the (100) orthorhombic LaSc<sub>2</sub>Ga<sub>4</sub> surface [Immm, no. 71] (10.2 Å slab) was studied in GGA-PBEsol, where its work function Φ equals 3.79 eV.